GaN, Al substituting for Ga neighboring P substituting for N (Al_Ga–P_N), net spin 1 μB at charge +1 and 0 μB at charge 0
functional: DD-r2SCAN
remark: the pair isn't bound at some charges
charge-state transition level (0/+1) referenced to the VBM: 0.39 eV
charge-state transition level (0/+1) under the CBM: 3.30 eV

O vacancy near the interface of orthorhombic HfO2(100) on amorphous Al2O3, 5.9 Å into the orthorhombic HfO2 from interface 1, at a site bonded to 3 Hf
functional: HSE06
remark: one site in one model; this method missed its lab check
Fermi energy, from the orthorhombic HfO2 VBM, at which charge states 0 and -2 are equally stable: 5.22 eV
ε(0/-2) below the CBM of orthorhombic HfO2: 0.81 eV
Fermi level above the amorphous Al2O3 VBM at which charge states 0 and -2 have equal formation energy: 4.95 eV
thermodynamic transition level (0/-2), energy below the conduction band minimum of amorphous Al2O3: 0.49 eV

zinc-blende ZnS (F-43m), Al on Zn's site next to a vacancy of Zn, in its lowest form at each charge
functional: HSE06
remark: not checked against measurements
ΔE_form at ε_vol = -1.5% (hydrostatic), q = -1, EF at VBM: -70 meV
ΔE_form at ε_vol = +1.5% (hydrostatic), q = -1, EF at VBM: 53 meV
formation energy shift for q = -1 at EF = EV under -2% in-plane biaxial strain on (001), energetically preferred orientation: -152 meV
formation energy shift for q = -1 at EF = EV under +2% in-plane biaxial strain on (001), energetically preferred orientation: -63 meV
formation energy at -1% strain under [110] uniaxial stress relative to the unstrained crystal, charge state -1, energetically most favourable orientation, Fermi level at the valence band maximum: -63 meV
formation energy at +1% strain under [110] uniaxial stress relative to the unstrained crystal, charge state -1, energetically most favourable orientation, Fermi level at the valence band maximum: -18 meV

initially bare Ir(100), after adsorbing 0.9 N per nm², reaction NH3(g) → N(surface) + 3/2 H2(g), 1.18 nm² cell
functional: RPBE//r2SCAN+rVV10
remark: r2SCAN+rVV10 missed its lab check
coverage-averaged reaction energy, 0 → this coverage: 1.00 eV

W_Ge-doped rutile-type GeO2 (P42/mnm) at 2.08% Ge-site occupancy (7.5×10^20 cm^-3), periodic array of neutral dopants, at the undoped r2SCAN lattice, site symmetry mmm, no spin-orbit coupling
functional: LAK on r2SCAN geometries
remark: not checked against measurements; another form is close in energy, and other methods may prefer it
computed mean energy of the lowest majority-spin W d level in the gap above the valence band edge: 1.69 eV
computed bottom of the lowest majority-spin W d level in the gap (above the valence band edge): 1.69 eV
computed top of the lowest majority-spin tungsten d state in the gap, referenced to the valence band top: 1.70 eV
filling of the lowest spin-majority W d state in the bandgap: 100 %
share on W of the lowest majority-spin W d level in the gap: 78 %

a-InGaZnO4 (cooling rate 270 K/ps), Ga atom (bonded to 4 O; 3.37 Å from the defect) at interstitial H (charge +1; as a hydroxyl; nearest metals Zn at 2.3 Å, Zn at 2.5 Å, Ga at 2.7 Å, Ga at 3.0 Å and In at 3.0 Å)
functional: r²SCAN
remark: such values missed their lab check; a learned potential made the glass
C_Q(⁷¹Ga): -17.2 MHz
asymmetry parameter of the nuclear quadrupole interaction: 0.80

6-cation-layer rutile (P42/mnm) TiO2(110) slab in vacuum, 2×1 cell, bare, doped with 1 Be for Ti and 1 O vacancy per 38 Å² cell, dopants in the outermost cation layer
functional: one-shot HSE06 on r2SCAN+rVV10 orbitals and geometries
remark: the same calculation in r2SCAN+rVV10 missed its lab check
segregation energy of beryllium relative to the middle of the film, negative if favourable: -0.589 eV per Be

hydroxylated α-cristobalite SiO2(101) (single silanols, 4.9 OH/nm²), band of the bend of OH bonded to B and Hf (mixed with the bend of OH bonded to Hf and Si; the lower in wavenumber of 2 such; one mode per cell) at the reacting site after the step B-O-H* + HfCl4 → B-O-HfCl3* + HCl (earlier: BCl3 binds at O-H and loses Cl as HCl, then H2O replaces the grafted group's Cl with OH, releasing HCl (twice)), 1.6 nm² cell
functional: r2SCAN+rVV10
remark: such values missed their lab check in r2SCAN+rVV10; the product may have lower forms
harmonic wavenumber: 513 1/cm
harmonic wavenumber after deuteration (H → D): 399 1/cm

amorphous In-Zn-O with In:Zn = 1:2, O atom (bonded to 4 Zn; 3.45 Å from the defect) at interstitial H (charge -1; as H on metal; nearest metals Zn at 1.7 Å, Zn at 1.8 Å, In at 2.9 Å, Zn at 3.0 Å and Zn at 3.2 Å)
functional: r²SCAN
remark: not checked against measurements; a learned potential made the glass; usually not the lowest form at this charge; without the cell's charged background, about 0.2 eV higher per unit of positive charge; with the core hole its sign may differ
initial-state oxygen 1s core-electron binding energy minus its mean value in the film without defects: 0.25 eV
ΔEB(O 1s, initial state) with respect to the same site in the defect-free cell: -0.12 eV

m-HfO2, La substituting for Hf neighboring an interstitial Cu atom (La_Hf–Cu_i), charge -2, atom: Cu with 3 O at 1.94 to 2.44 Å and 4 Hf at 2.56 to 2.80 Å, part of the defect
functional: r2SCAN ΔSCF
remark: such values missed their lab check, which had only other elements
Cu 2p XPS chemical shift vs. Cu on the Hf site (q = -3): 2.33 eV
initial-state component of the Cu 2p XPS chemical shift, referenced to copper substituting for hafnium in the -3 charge state: 3.05 eV
final-state component of the Cu 2p CLS (vs. Cu_Hf with q = -3): -0.72 eV

ordered Hf0.5Zr0.5O2 (Pc), Ta substituting for Hf (Ta_Hf), net spin 2 μB at charge -1 and 1 μB at charge -2
functional: HISS
remark: one charge is never the lowest (negative U)
configuration coordinate displacement ΔQ for the -1/-2 transition: 8.10 amu^½ Å
largest atom displacement on changing charge state, -1/-2: 0.53 Å

cuprite (Cu2O), Cl substituting for O (Cl_O), net spin 0 μB at charge +1 and 1 μB at charge 0
functional: DD-r2SCAN
remark: it has rearranged away from the named sites; one charge is never the lowest (negative U); from an extrapolated curve; such values missed their lab check
relaxation energy in charge state 0, from the equilibrium geometry of charge state +1: 1.31 eV

T-phase (P4mm) PbZr0.5Ti0.5O3 (001) layer between two grounded Al (001) contacts, 16 cation planes thick, ending in (Zr,Ti)O2 below and PbO above, ordered alloy, fcc Al strained to fit the film, abrupt single-domain model, at the top electrode
functional: r2SCAN+rVV10
remark: this method missed its lab check; an electrode reconstructed; carriers spilled into the film in r2SCAN+rVV10, so barriers and fields reflect a pinned band edge, not the interface; includes any change in the interface's bonding
ΔΦB for electrons (P away from electrode − P toward electrode): 0.36 eV
effective electrode screening length (λ_eff): 0.019 Å

(0001)-oriented wurtzite ZnO between shorted (111)-oriented silver electrodes, 8 cation planes thick, fcc Ag strained to fit the film, abrupt single-domain model, planes counted from the interface that the polarization points away from
functional: r2SCAN+rVV10
remark: not checked against measurements
electronic density of states D(EF) in cation layer 7: 0.0068 per eV per cation
electronic density of states D(EF) in cation layer 8: 0.057 per eV per cation

amorphous phase of In-Ga-Zn-O with 5:1:6 cation stoichiometry, O atom (bonded to 1 In, 1 Ga and 1 Zn; to 1 In, 1 Ga and 2 Zn without the defect; 2.72 Å from the defect) at an O vacancy holding two H (charge 0; as two H on metals; the missing O was bonded to 4 Zn; nearest metals Zn at 1.9 Å, Zn at 1.9 Å, Zn at 1.9 Å, Zn at 2.2 Å and Ga at 3.5 Å)
functional: r²SCAN
remark: not checked against measurements; a learned potential made the glass; with the core hole its sign may differ
initial-state oxygen 1s core-electron binding energy minus its mean value in the film without defects: 0.54 eV
ΔEB(O 1s, initial state) with respect to the same site in the defect-free cell: -0.35 eV

single Rh adatom on Rh(111) with a 3:1 Rh:Si mixed surface layer
functional: RPBE
remark: not checked against measurements; may be too low, as the atom has already sunk at this saddle; the added element's arrangement is assumed
energy barrier for the exchange mechanism with a surface atom: 0.741 eV

HF-mediated Ta–O bond scission in the Ta2O5 model cluster TaO(OH)2-OTaO(OH)2 in water, 2 further explicit waters, etchant at 1 mol/L, a path on which the metal first binds the new group
functional: ωB97M-V/SMD//B3LYP-D4
remark: this method missed its lab check; includes the metal's uptake of water; the metal may hold too few waters; forms with a further bridge, which can be much lower, were left out
Gibbs energy change ΔG for forming the prereaction complex from the separated reactants at 25 °C: -36.0 kJ/mol
G(intermediate) − G(separated reactants) at 25 °C (bond intact, new non-aqua ligand on the metal): -99.1 kJ/mol
free energy of the product complex with respect to the isolated reactants at 25 °C: -54.9 kJ/mol

MgZnO2(Pmc21):Hf_Mg 6.25%, 1.3×10²¹ cm⁻³, ordered alloy, periodic array of neutral dopants, at the undoped r2SCAN lattice, no spin-orbit coupling
functional: r²SCAN
remark: not checked against measurements
centroid of the Hf d resonance in the conduction band with respect to the VBM: 5.85 eV
bottom of the Hf d level in the conduction band, measured from the valence band maximum: 5.48 eV
Hf d-level top in the CB (relative to VBM): 7.13 eV
degree of filling of the Hf d-derived band lying in the conduction band: 0.0 %
projection of the conduction-band Hf d level onto the Hf atom: 49 %

cubic diamond (C), substitutional Mg neighboring substitutional O (Mg_C–O_C), in its lowest form at each charge
functional: HSE06
lowest of the three principal elastic dipole components, charge -2, Fermi level pinned to the VBM (positive = lattice dilation): 18.3 eV
middle of the three eigenvalues of the elastic dipole P, charge state q = -2, Fermi level pinned at the VBM, P > 0 for expansion: 29.5 eV
P1 in the -2 charge state for EF = Ev (elastic dipole principal values ordered P1 ≥ P2 ≥ P3, positive for dilatation of the crystal): 60.9 eV

Al(EtCp)(CH3) adsorbed on Al-terminated NiAl(100)
functional: rev-vdW-DF2
remark: this method missed its lab check; an adsorbate's ring lies on the surface, and has nearly left its metal; some starts fell apart, so it may be short-lived
E_form (ref. Al(s), CH4(g), H2(g)): 5.34 eV

hexagonal La2O3, Y substituting for La neighboring Y substituting for La (Y_La–Y_La), in its lowest form at each charge
functional: DD-r2SCAN
remark: not checked against measurements
V_rel (q = 0): -14.3 Å^3
biaxial strain coefficient of the formation energy, (001) plane, tensile strain positive, charge state q = 0: 152 meV/%
strain derivative of the defect formation energy for uniaxial stress along [100] (tensile strain positive), charge state 0, minimum over defect orientations: 29 meV/%
highest slope of formation energy vs. tensile strain among defect orientations, uniaxial stress along [100], charge 0: 30 meV/%

CH3N(CH2)CHCH(ads) → CH3N(CH)CHCH(ads) + H(ads) on CoSi2(110) with mixed Co/Si termination
functional: rev-vdW-DF2
remark: this method missed its lab check
intrinsic activation energy of the surface step, from the adsorbed reactant: 0.53 eV

reaction Mo(CH2CHCH2)Cp(CO)2* + O* → Mo(CH2CHCH)Cp(CO)2* + OH* on Mo(110) precovered with 4.6 O per nm², 1.75 nm² cell
functional: r2SCAN+rVV10//rev-vdW-DF2
remark: the same calculation in rev-vdW-DF2 missed its lab check on clean surfaces' barriers; the clean surface's cell may differ in width; it binds differently on the clean surface
transition-state energy relative to that on the clean surface, both referenced to the gas phase: 0.26 eV

O DB with two Hf back bonds near the amorphous HfO2/monolayer WSe2 interface, 1.5 Å into the amorphous HfO2 from interface 1, total charge 0, reaction: O-H + H′2 → O-H′ + HH′
functional: HSE06+D3(BJ)
remark: one path at one site in one model; HSE06 and r2SCAN have different tops; r2SCAN's zero-point terms may not suit the hybrids; not checked against measurements
E(TS) w.r.t. isolated passivated site (q = 0) + gas-phase H2: 1.80 eV